Calculated properties

Within r2SCAN+rVV10, the etch step *Zn + *OH + HF(g) + NH3(g) → *Zn-F + H2O(g) + NH3(g) (HF turning OH into H2O, with NH3 as the proton's relay) on wurtzite ZnO(0001) carrying 5.6 bridging OH groups per nm² (1.08 nm² cell) (remark: not checked against measurements; a better way to the gas may need less; the polar slab has an unscreened field) is found to have a desorption energy E$_{des}$ of both gas-phase products of 2.04 eV.